{"formula": "CuAgCdSnSSe3", "sg": "P1", "xc": "r²SCAN50", "mixing energy relative to Ag2CdSnSSe3 and Cu2CdSnSSe3 in the Cm structure [meV per atom]": 2.072}